Calculations on tetragonal Ba$_{2}$FeTeO$_{6}$ (#139) with BLYP+U yield a density of states within about 0.4 eV of the Fermi level of 0.063 states/eV per atom, a spin polarisation near the Fermi level of -33.54 % and a largest spin moment on one atom of 4.005 μB.